DFT results

Formula	System	Theory	Hirshfeld charge on the Rh in the product [e]
gas-phase reaction of the precursor Rh(hfac)(CO)2 with the co-reactant HCl, giving RhH(hfac)Cl(CO)2 by oxidative addition	hfac: hexafluoroacetylacetonate	ωB97X-D3(BJ)	0.41